Calculated properties

hexagonal In2SrN2 in P63/mmc was studied in r2SCAN + SOC (remark: The undoped crystal's own electrons and holes change the coefficient by 10 μV/K or more up to 10¹⁹ per cm³ at 900 K, and the second set's often at heavier doping and lower temperature too. Those values hang on the gap, and on giving electrons and holes the same relaxation time. r2SCAN usually makes a gap too narrow. HSE06 gives these bands a gap of 1.12 eV), where its thermopower of the undoped material at room temperature assuming DOS-proportional scattering equals -1024 μV/K.